First-principles data

Within DFT-PBEsol, the band of the bend of OH bonded to Hf and Si (mixed with the bend of OH bonded to Si; motion of the slab's own bonds; the higher in wavenumber of 2 such; 2 modes per cell) at the reacting site before the step Hf-O-H* + ZrCl4 → Hf-O-ZrCl3* + HCl (earlier: HfCl4 binds at O-H and loses Cl as HCl, then H2O replaces the grafted group's Cl with OH, releasing HCl (three times)) on hydroxylated (101) face of α-cristobalite SiO$_2$ with 4.9 OH nm⁻² present as single silanols (A$_{cell}$ = 1.6 nm²) (remark: not checked against measurements) is found to have an I$_{IR}$ per cell (E ⊥ surface) of 270 km/mol.

The band of the rock of CH3 bonded to C (mixed with the C-C stretch of CH3 bonded to C; rock of CH3 bonded to N; the 4th highest in wavenumber of 4 such; 2 modes per cell) at the reacting site after the step Hf(NEtMe)4 → Hf(NEtMe)3* + NEtMe* on bare Si(100), with buckled dimers (p(2×2)) (1.2 nm² cell) was studied in rev-vdW-DF2 (remark: not checked against measurements; the product may have lower forms), where its I$_{IR}$ per cell (E ⊥ surface) equals 18 km/mol.